Task: estimate the r²SCAN+rVV10 result for a GaS/BiTeBr van der Waals heterostructure.
Answer: areal binding energy 10.8 meV Å⁻², d_interlayer 3.45 Å and interface dipole -0.0202 eV

Task: estimate the HSE06 with r²SCAN's spin-orbit shift result for an In2Se3-tet/GeS van der Waals heterostructure.
Answer: computed band gap Eg of GeS 2.38 eV and computed band gap Eg of In2Se3-tet 1.50 eV

Task: estimate the r²SCAN+rVV10 result for I4/mmm In(101) on P-3m1 HfS2(0001).
Answer: d_min (film–substrate) 2.97 Å and interface dipole -1.29 eV

Task: estimate the r²SCAN+rVV10 result for I4/mmm ZrAl3(001) on Pm-3m SrTiO3(100) (remark: this method failed a lab check: work of separation).
Answer: interfacial work of separation 2.44 J m-2

Q: What does r²SCAN give for Ti4Fe2O (Fd-3m)?
A: The ρ is 5.85 g/cm^3, the E_coh per atom is 5.37 eV atom⁻¹ and the total density of states (TDOS) at EF is 0.39 per eV per atom.

Q: What does r²SCAN+rVV10 with HSE06 band edges give for Fm-3m Au(111) on C2/c YNbO4(010) (remark: this method failed a lab check: a barrier's change between two metals on one substrate)?
A: The Schottky barrier to the conduction band is 1.47 eV and the Schottky barrier to the valence band is 3.71 eV.

Q: What does r²SCAN+rVV10 give for orthorhombic AlGaN2(010) [wurtzite (10-10)] covered by tetragonal MoB(001)?
A: The d_min (film–substrate) is 1.51 Å and the interface dipole is 0.151 eV.

Q: What does HSE06 with r²SCAN's spin-orbit shift give for a BiOBr/HfSeS van der Waals heterostructure?
A: The computed band gap Eg of HfSeS is 1.41 eV and the computed band gap Eg of BiOBr is 3.08 eV.

Q: What does r²SCAN+rVV10 with HSE06 band edges give for trigonal Mg3Sb2(01-11) deposited on SnSe(100) (Pnma), lattice match 2?
A: The valence-band offset (Mg3Sb2 minus SnSe) is -0.587 eV and the conduction-band offset (Mg3Sb2 minus SnSe) is -1.05 eV.

Q: What does r²SCAN+rVV10 give for B3 AlSb(111)B covered by hexagonal Cr2AlC(0001), lattice match 2?
A: The d_min (film–substrate) is 2.49 Å and the interface dipole is -0.488 eV.

Task: estimate the r²SCAN+rVV10 with HSE06 band edges result for cubic SrS(100) deposited on trigonal Hf2N2S(0001).
Answer: valence-band offset (SrS minus Hf2N2S) -1.04 eV and conduction-band offset (SrS minus Hf2N2S) 0.630 eV

Q: What does r²SCAN+rVV10 with HSE06 band edges give for the hexagonal Zr(10-10)/ε-ZnO2H2(101) interface (remark: this method failed a lab check: a barrier's change between two metals on one substrate)?
A: The Schottky barrier to the conduction band is 0.464 eV and the Schottky barrier to the valence band is 4.46 eV.

Q: What does r²SCAN+rVV10 give for 4H SiC(11-20) covered by tetragonal BiOF(001)?
A: The interfacial work of separation is 1.68 J m-2, the d_min (film–substrate) is 1.76 Å and the interface dipole is -1.93 eV.

Q: What does RPBE against the same structure relaxed again give for PbMg2O4 (P4122) (compare: structure)?
A: The RPBE energy relative to the lower-energy structure reported for its trial is 15 meV atom⁻¹.

Task: estimate the r²SCAN+rVV10 result for the interface between TiAl(101) and ZrO2(100) (polar orthorhombic hafnia type) (remark: this method failed a lab check: a work of adhesion's change between two substrates).
Answer: interfacial work of separation 2.15 J m-2, work of adhesion Wad (at most 2γ_metal) 2.15 J m-2 and wetting angle 87.2 deg

Q: What does r²SCAN+rVV10 give for Fm-3m LiCl(100) on P-3m1 Nd2O3(01-11)?
A: The interfacial work of separation is 0.782 J m-2, the d_min (film–substrate) is 1.85 Å and the interface dipole is 0.0149 eV.

Q: What does r²SCAN+rVV10 with HSE06 band edges give for cubic MgS(100) deposited on rhombohedral Sr3P2O8(01-12)?
A: The valence-band offset (MgS minus Sr3P2O8) is 2.75 eV and the conduction-band offset (MgS minus Sr3P2O8) is -0.950 eV.

Task: estimate the r²SCAN with HSE06 band edges result for NbB2 deposited on BeTe(001) (remark: this method failed a lab check: a barrier's change between two contacts on one III–V crystal; this method failed a lab check: a barrier's change between two nitrides or other such compounds on Si or Ge).
Answer: Schottky barrier to the conduction band 1.82 eV and Schottky barrier to the valence band 0.587 eV

Task: estimate the r²SCAN+rVV10 result for delta′-NbN (P63/mmc) (partner: Zn(0001)).
Answer: interfacial adhesion work W_adh with Zn(0001) at the r²SCAN+rVV10 level 2.35 J m-2, wetting ratio Wad/2γ with Zn(0001) (r²SCAN+rVV10) 1.98 and interface energy with Zn(0001) (r2SCAN+rVV10) 1.06 J m-2

Task: estimate the r²SCAN+rVV10 with HSE06 band edges result for P42/mnm MgF2(110) on P42/mnm ZnF2(110).
Answer: valence-band offset (MgF2 minus ZnF2) -0.902 eV and conduction-band offset (MgF2 minus ZnF2) 2.58 eV

Task: estimate the r²SCAN+rVV10 result for Sb2Te3 monolayer in contact with TiSe2.
Answer: unrelaxed interfacial cleavage energy 0.273 J m-2, out-of-plane spacing between the 2D layer and the electrode 3.40 Å, contact work function 5.52 eV and sheet-induced vacuum level shift -0.547 eV

Task: estimate the r²SCAN result for ZrSi2N4 (P-3m1, no. 164).
Answer: volume per atom 11 Å^3/atom

Task: estimate the r²SCAN result for Lu deposited on BAs(001).
Answer: interfacial energy -1.83 J m-2

Task: estimate the r²SCAN+rVV10 result for tetragonal Sr4P2O(001) covered by cubic BaTe(100).
Answer: interfacial work of separation 0.951 J m-2, d_min (film–substrate) 3.21 Å and interface dipole 0.813 eV